[harmonic transition-state theory on RPBE//rev-vdW-DF2] the reaction SiHCl3* → SiHCl2* + Cl* on Co/Si-terminated CoSi(100) precovered with 20.5 Co per nm², 1.17 nm² cell (remark: it may split as it lands; further bonds break past the saddle; the reactant is unbound in this method, so this means little): base-10 logarithm of the forward reaction rate constant in s⁻¹ at 200 °C = 6.8, base-10 logarithm of the forward reaction rate constant in s⁻¹ at 300 °C = 7.8, base-10 logarithm of the forward reaction rate constant in s⁻¹ at 400 °C = 8.5
[r2SCAN on HSE06 geometries] monoclinic HfO2, complex formed by a Nb-on-Hf substitution and a Si-on-Hf substitution, charge -2, spin 1/2, about C1 symmetry, nucleus: O with 1 Si at 1.68 Å and 2 Hf at 2.11 to 2.19 Å, 4.43 Å from the atom with the most spin (remark: may be spin-contaminated; in a test radical the isotropic part was over 25% off the all-electron value): isotropic hyperfine parameter a for ¹⁷O = 63.8 MHz, electron–nuclear dipolar coupling constant T for ¹⁷O (A∥ = A_iso + 2T) = 8.50 MHz
[ωB97X-D3(BJ)] gas-phase ligand-exchange TS for NiCl2 + SiH2Cl2 → NiHCl + SiHCl3, 2-step triplet route, step 2: Ni–Cl distance (bond broken in the reaction) = 2.50 Å, Mayer bond order (MBO) of the Ni–Cl bond cleaved during the reaction = 0.29, Si–H distance (bond broken in the reaction) = 2.30 Å, Mayer bond order (MBO) of the Si–H bond cleaved during the reaction = 0.16, r_Ni–H (bond formed during the reaction) = 1.54 Å, Mayer bond order of the new Ni–H bond made by the reaction = 0.78
[RPBE//rev-vdW-DF2] CH3CH(CH3)OH adsorbed on Ir(111) precovered with 2.5 Me-amd per nm², 1.61 nm² cell, Me-amd: N,N'-dimethylacetamidinate (remark: the same calculation in rev-vdW-DF2 missed its lab check on clean surfaces; the clean surface's cell may differ in width; it binds differently on the clean surface): change in adsorption energy relative to the clean surface (positive = weaker binding) = 0.30 eV
[rev-vdW-DF2] CO adsorbed on Rh(111) precovered with 11.9 O per nm², 1.01 nm² cell: q_Bader(ads) = 0.00 e, ΔΦ (after minus before adsorption) = -0.13 eV, ω_max of the adsorbate (harmonic) = 2040 cm-1
[r2SCAN+rVV10] otherwise clean (110)-oriented InAs surface, reaction PH2* → PH* + H* (decomposition of an adsorbed fragment; the group's H moves to a surface As atom that is three or more bonds from its site) at two bonded surface atoms (In-PH2 and As-H), 1.57 nm² simulation cell (remark: the surface rearranged as it relaxed): transition-state interatomic distance of the H–As bond made in the reaction = 1.65 Å, d(P–H) at the TS (bond cleaved) = 2.01 Å, lower bound on the imaginary mode frequency at the first-order saddle point = 282 cm-1
[RPBE] Nb diffusion along the coincidence interface of Ir(111) with Ti-terminated TiN(111), matched at 16:13 surface cells, rotated by 13.9°, TiN strained by 0.8% and 0.8% (remark: the same calculation in r2SCAN missed its lab check; an idealized interface; metastable, as the host can rebuild around the defect): [-101] diffusion activation energy, migration plus any defect formation = 3.59 eV, [1-21] diffusion activation energy, migration plus any defect formation = 3.59 eV, activation energy difference relative to bulk diffusion, along the easiest direction = -0.51 eV, activation energy in the easiest direction minus the bulk value, plus the segregation energy = -0.35 eV
[RPBE + harmonic transition-state theory on rescaled r2SCAN geometries and vibrations] TaN (P-6m2, #187), interstitial I (I_i) diffusion, ground state I_N with the N atom pushed out, fast direction lying in (001), p(I2) = 1 bar, infinite dilution, compound formation suppressed (remark: not checked against measurements; the small cell strains the interstitial, raising its energy; the small cell strains the saddle, raising its energy; one saddle of the network is mostly a move of host atoms, with an assumed prefactor; a lower path may have been missed): log10 permeability in atoms/(m·s) at 100 °C = -261.9, log10 permeability in atoms/(m·s) at 400 °C = -137.6, log10 permeability in atoms/(m·s) at 800 °C = -80.0